Calculated properties

DFT (r2SCAN) predicts that Sr2MgPt4Ga3 (P-4m2) has a shear modulus of 26.8 GPa, a Young's modulus of 73.5 GPa, a Poisson ratio of 0.37, a density of 9.95 g/cm³, a hydrostatic bulk modulus of 95.2 GPa and a universal anisotropy index of 1.2.